Computed values

Ba$_2$Sc$_2$O$_5$ in Ima2, #46, compare: mixture; RPBE; V$_{RPBE}$: 17.11 Å³ per atom; ΔE$_f$ (RPBE): -2.965 eV per atom